DFT results

Calculations on K₂InBr₅ (C2, No. 5) with HSE06 yield a theoretical direct gap Eg,dir of 4.033 eV.
With HSE06, we obtain for MoZn₅ (Cmmm, No. 65) a density of electronic states g(E) within roughly 0.2 eV on either side of the Fermi level of 0.270 states/eV per atom.